Calculated properties

Q: What does PET-OMat-S (machine-learned potential) give for N1 Zr4 (Pm3̄m, #221)?
A: The E_form is -0.75 eV/atom.

Task: estimate the r²SCAN result for Ag1 Al1 Cu2 S4 (I4̄2m, #121).
Answer: E_form -0.56 eV/atom

Task: estimate the r²SCAN result for N1 Si1 Ti2 (P6₃/mmc, #194).
Answer: E_form -1.32 eV/atom

Q: What does HSE06 give for Fe2 Ga3 Ru1 (P4/mmm, #123) (remark: doubtful: it relaxed to a cell whose proportions differ from the given one's by over 8%)?
A: The E_form is -0.16 eV/atom.

Task: estimate the PBEsol result for ScPt5S (P4/mmm).
Answer: E_form -0.60 eV/atom

Task: estimate the vdW-DF2 result for Fe1 Ge4 Pd2 Ru1 Sr2 (C222, #21) (remark: doubtful).
Answer: E_form -0.47 eV/atom

Task: estimate the r²SCAN result for xenotime-type lutetium arsenate.
Answer: E_form -2.61 eV/atom

Task: estimate the PET-OMAD-S+D3(BJ) (machine-learned potential) result for As1 Cl1 I2 Mg3 (Pm, #6).
Answer: E_form -1.08 eV/atom

Q: What does PET-OMAD-S (machine-learned potential) give for Pt1 Ti4 Zn1 (Cmmm, #65)?
A: The E_form is -0.45 eV/atom.

Q: What does PBEsol give for B6 Hf1 V2 (P6/mmm, #191)?
A: The E_form is -0.82 eV/atom.

Q: What does HSE06 give for Ga1 Ti6 Zn1 (Pm3̄, #200)?
A: The E_form is -0.18 eV/atom.

Task: estimate the r²SCAN result for In2 Se1 Y2 (R3̄m, #166).
Answer: E_form -1.09 eV/atom

Q: What does rVV10 give for Nb2 Pt1 S4 Se2 (P3m1, #156)?
A: The E_form is -0.81 eV/atom.

Q: What does r²SCAN give for Ag1 Cu4 La1 (F4̄3m, #216)?
A: The E_form is -0.15 eV/atom.

Task: estimate the rev-vdW-DF2 result for C1 Mo3 N1 Ti1 (Imm2, #44) (remark: doubtful: it includes the strain energy of another functional's geometry).
Answer: E_form -0.51 eV/atom

Task: estimate the PBEsol result for Cd1 N4 Zr3 (I4/mmm, #139).
Answer: E_form -1.31 eV/atom